Within r2SCAN meta-GGA, Ir2DySi2 (102) (P4/nmm) is found to have a surface energy σ of 1.91 J/m2. Rb2HgTe2O6 (C2/m) was studied in r2SCAN with the gap of HSE06, with independent particles, where its thin-film extinction coefficient (k) at λ = 532 nm equals 0.00 and its film n at 532 nm equals 1.89. Within r2SCAN meta-GGA, Zn3CdTe4 (P-43m) is found to have a modulus of rigidity of 21 GPa and a Young's modulus of 55 GPa. Within r2SCANh, In2Ce2Ba4O11 (Pm) is found to have a net magnetization of 0.00 μB per atom. Sc2C (P-3m1) was studied in r2SCAN+D4, where its modulus of rigidity equals 35 GPa and its Young's modulus equals 92 GPa. NaSbTe2 (R-3m) was studied in an independent-particle absorption spectrum (r2SCAN, shifted to HSE06's gap), where its calculated blueshift of the optical absorption onset from the electronic band gap equals 0.33 eV, its optical anisotropy Δn (589 nm) equals 1.429 and its 589 nm refractive index equals 5.17. Within HSE06 hybrid DFT, CuSiON (Cmce) is found to have a net magnetization of 0.00 μB per atom. Within G₀W₀@r2SCAN, PdSbTe (P213) is found to have a G0W0 quasiparticle lifetime of electrons 2 eV above the Fermi level of 7.1 fs, a G0W0 electron inelastic mean free path at 2 eV of 2.1 nm, a G0W0 electron inelastic mean free path at 5 eV of 1.4 nm, a G0W0 quasiparticle lifetime of holes 2 eV below the Fermi level of 9.6 fs and an inelastic mean free path (IMFP) of 2 eV holes from G₀W₀ of 3.11 nm. The (30-32) surface of Sc2TeO6 (P321) was studied in r2SCAN meta-GGA, where its surface energy σ equals 1.42 J/m2. Within r2SCAN+U, the (100) surface of NaCrP2O7 (C2) is found to have a surface energy σ of 0.85 J/m2. GaBe2CuSe4 (I-42m) was studied in r2SCAN meta-GGA, where its κph,a (300 K, r2SCAN BTE) equals 17.75 W/(m·K), its lattice thermal conductivity along the b axis at 300 K (BTE, r2SCAN) equals 17.75 W/(m·K), its c-axis lattice thermal conductivity at 300 K from the Boltzmann transport equation with r2SCAN equals 15.29 W/(m·K), its phonon mean free path at which the normalized cumulative κL reaches 0.5 (BTE with r2SCAN, T = 300 K) equals 176.3 nm, its κL (avg., isotopically pure, 300 K, r2SCAN-BTE) equals 17.65 W/(m·K) and its r2SCAN BTE 4ph share of heat-carrying phonon scattering at T = 300 K equals 9.1 %. Al3Au2La (P6/mmm) was studied in r2SCAN meta-GGA, where its volumetric mass density equals 8.63 g/cm3, its energy relative to the most stable decomposition products equals 46 meV/atom, its cohesive energy equals 4.30 eV atom⁻¹ and its N(EF) equals 0.28 per eV per atom.